The band of the O-C stretch of CH2 bonded to C and O (the highest in wavenumber of 3 such; one mode per cell) at the reacting site after the step O-H* + Hf(OEt)4 → O-Hf(OEt)3* + EtOH on α-cristobalite SiO2(101) surface with 4.9 single silanol groups per nm² (1.6 nm² cell) was studied in PBEsol (remark: the product may have lower forms), where its average bond length for the stretching mode equals 1.404 Å.

The band of the symmetric C-H stretch of CH3 bonded to Si (one mode per cell) at the reacting site after the step SiH3CH3(g) → SiH3* + CH3* (at two bonded surface atoms (bare Si and bare Si)) on Si(110) with adsorbed H covering the rest of the surface (1.3 nm² cell) was studied in r2SCAN+rVV10 (remark: the product may have lower forms), where its average bond length for the stretching mode equals 1.093 Å and its Cartesian force constant of the bonded pair projected onto the bond axis equals 30.3 eV/Å².

The band of the N-H stretch of weakly hydrogen-bonded NH bonded to two Si (2 modes per cell) at the reacting site before the step N-H* + SiCl4 → N-SiCl3* + HCl on β-Si3N4(0001) with 6.0 NH2 and 6.0 NH per nm² (1.5 nm² cell) was studied in rev-vdW-DF2, where its average bond length for the stretching mode equals 1.032 Å.

The band of the C-O stretch of O bonded to C and two Mo (the higher in wavenumber of 2 such; one mode per cell) at the reacting site after the step W(CO)6 → W(CO)5* + CO* on pristine Mo(110) (1.1 nm² cell) was studied in r2SCAN+rVV10 (remark: the product may have lower forms), where its average bond length for the stretching mode equals 1.270 Å and its Cartesian force constant of the bonded pair projected onto the bond axis equals 42.4 eV/Å².

The band of the Hf-O stretch of OH bonded to Hf (one mode per cell) at the reacting site before the step O-H* + TaCl5 → O-TaCl4* + HCl on hydroxylated monoclinic HfO2(-111) with terminal and bridging OH densities of 2.3 and 2.3 nm⁻² respectively (1.3 nm² cell) was studied in r2SCAN+rVV10, where its average bond length for the stretching mode equals 2.037 Å and its Cartesian force constant of the bonded pair projected onto the bond axis equals 12.6 eV/Å².

Within r2SCAN+rVV10, the band of the Ga-F stretch of F bonded to Ga and W (mixed with the Zn-O stretch of OH bonded to two Zn; one mode per cell) at the reacting site after the step O-H* + WF6 → O-WF5* + HF on amorphous InGaZnO4 with 6.9 OH/nm² (1.2 nm² cell) (remark: one small patch, and a learned potential made the glass; the product may have lower forms) is found to have an average bond length for the stretching mode of 1.948 Å and a Cartesian force constant of the bonded pair projected onto the bond axis of 6.1 eV/Å².

The band of the Al-C stretch of CH3 bonded to Al and Ru (mixed with the Al-O stretch of O bonded to Al and three Ru; the higher in wavenumber of 2 such; one mode per cell) at the reacting site after the step AlMe3 → AlMe2* + Me* on Ru(0001), with a quarter layer of O in hcp hollows (2×2) (1.0 nm² cell) was studied in r2SCAN+rVV10 (remark: the product may have lower forms), where its average bond length for the stretching mode equals 1.989 Å, its Cartesian force constant of the bonded pair projected onto the bond axis equals 8.8 eV/Å² and its band composition (share of the assigned motion) equals 51 %.

The band of the Hf-Cl stretch of Cl bonded to Hf (one mode per cell) at the reacting site before the step O-H* + (O)2HfCl2* → (O)3HfCl* + HCl (earlier: HfCl4 binds at O-H and loses Cl as HCl, then the grafted group loses Cl as HCl to another O-H) on hydroxylated α-Al2O3(0001) surface with 15.3 bridging OH groups per nm² (1.4 nm² cell) was studied in PBEsol, where its average bond length for the stretching mode equals 2.394 Å.

The band of the C-H stretch of CH bonded to two C and Co (5 modes per cell) at the reacting site after the step CoCp(CO)2 → Co(C5H5)(CO)* + CO* on pristine Ir(111) (1.0 nm² cell) was studied in PBEsol (remark: the product may have lower forms), where its average bond length for the stretching mode equals 1.091 Å.